low-cristobalite SiO₂(101) (single-silanol coverage: 4.9 nm⁻²), band of the rock of CH3 bonded to Si (the highest in wavenumber of 3 such; 3 modes per cell) at the reacting site before the step O-SiMe3* + AlMe3 → O-AlMe2* + SiMe4 (earlier: SiMe3(NMe2) binds at O-H and loses NMe2 as HNMe2), cell area 1.6 nm² | rev-vdW-DF2 (remark: not checked against measurements) | surface-normal component of the infrared intensity per cell: 24 km/mol